Simulation summary

According to PBE+U, Pd₂Rh₄Gd₂Tm₃ (Pbam) has a heat of formation of -0.79 eV per atom.

According to PET-OMat-S+D3(BJ) (machine-learned potential), InScY₂N₄ (R3m) has a heat of formation of -1.44 eV per atom.